HISS predicts that W3V (Cmcm, #63) (in the unit cell of Nb3V) has a theoretical E_gap of 0.00 eV.